compound, space group, system, theory, remark, result
La2PdCuSi4, "Amm2, No. 38", on the lattice of La2NiCuSi4, r²SCAN, -, electronic density of states near the Fermi level (within about 0.2 eV) 0.253 states/eV per atom
TiPd3, "Pmmn, No. 59", +1.5% biaxial strain in the (001) plane, r²SCAN, -, E_strain 5.789 meV atom⁻¹; mean in-plane normal stress in the tension-positive convention 4.183 GPa
Ti5Cu7, "P-3m1, No. 164", -, r²SCAN, -, total magnetic moment per atom 0.26 μB/atom
Zr7Mo, P4/mmm, -, r²SCAN, -, V/N 22.2 A^3/atom
MnPt2Pd8, "C2/m, No. 12", spins ferromagnetic, N12, doubtful: it includes the strain energy of another functional's geometry, heat of formation -0.08 eV/atom
RuAl2, "Fddd, No. 70", -2% biaxial strain in the (001) plane, HSE06, -, calculated direct band gap 1.795 eV; E_strain 14.18 meV atom⁻¹; mean in-plane normal stress in the tension-positive convention -8.736 GPa
Ag2CuInS4, "C2, No. 5", -, PBEsol+DMFT, -, largest local d moment surviving at long times in the paramagnet 0.033 μB; largest unscreened (instantaneous) d-shell local moment 0.471 μB; quasiparticle mass enhancement 1/Z 1.008
ordered Hf0.5Zr0.5Pt6In, "I4/mmm, No. 139", +4.5% biaxial strain in the (110) plane, PET-MAD-S 1.6 (machine-learned potential), -, V/N 16.9 A^3/atom
Mg3Al2P4, "C2/c, No. 15", -, rMS-RPBEl, -, electron effective mass m* 0.35 m₀
Ru3OsTe4Se4, "C2/m, No. 12", -0.75% uniaxial strain along [100], HSE12s, -, calculated E_g 0.63 eV
MnNbSe3, P21/m, on the lattice of MnVSe3, HISS, -, largest single-site spin moment (m_max) 4.123 μB
MgPb3Se4, "P-43m, No. 215", -, LDA, -, directional harmonic mean hole mass ⟨1/m_h*⟩⁻¹ 0.492 m₀
ScMn2Zn4, "I4/mmm, No. 139", -, r²SCAN, not the ground state; doubtful: two programs disagree under PBEsol, V/N 15.5 A^3/atom
FeMn3Ni3, "R3m, No. 160", -, r²SCAN, -, unit cell dimension a 2.442 Å; lattice parameter c 42.08 Å; theoretical density 9.095 g/cm3; mean nearest-neighbour distance 2.396 Å; smallest first-neighbour distance of iron 2.349 Å; longest Fe–neighbour distance in the first coordination sphere 2.494 Å
SrCu2Se4, "I41/a, No. 88", +1.2% biaxial strain in the (001) plane, r²SCAN, -, out-of-plane strain normal to (001) -0.954 %
Zn2Al3, "P-3m1, No. 164", -, PET-OMAD-S (machine-learned potential), -, V/N 17.1 A^3/atom
Zr3S4Te2, "P3m1, No. 156", at 1.5 GPa, vdW-DF2, -, electronic density of states near the Fermi level (within about 0.2 eV) 0.257 states/eV per atom
PbGeTe6, "P4/mmm, No. 123", +2.4% biaxial strain in the (110) plane, r2SCAN+rVV10, -, V/N 31.9 A^3/atom
Fe2PtCo2Ni2, "C2/m, No. 12", -, MACE-MPA-0 (machine-learned potential), -, Hill shear modulus 85.58 GPa; Hill-averaged Young's modulus 224.2 GPa; Poisson's ratio (Voigt–Reuss–Hill average) 0.310; longitudinal sound speed in the polycrystalline material 5.402 km/s; v_t (polycrystal) 2.834 km/s; Debye temperature from elastic constants 411.4 K
Ba3Ge2Si2, "Immm, No. 71", -, PET-OMat-S (machine-learned potential), without LO-TO splitting, highest Γ-point phonon frequency 361 1/cm
NaCrHfTe4, "Cm, No. 8", spins alternating (010) planes, r²SCAN, -, total magnetic moment per atom 0.00 μB/atom
Ba4SbBr5, "C2/m, No. 12", -, HSE06, -, unit cell dimension a 19.89 Å; cell parameter along the b axis 4.994 Å; lattice parameter c 8.551 Å; theoretical density 4.329 g/cm3; mean nearest-neighbour distance 3.279 Å; angle between the a and c axes of the conventional cell 104.8 degrees
TaMoAsP, "Imm2, No. 44", -, PET-OMAD-S (machine-learned potential), -, V/N 15.6 A^3/atom
La2RhIn4Ge2, "I4/mmm, No. 139", -, r²SCAN, -, bulk modulus B_0 74 GPa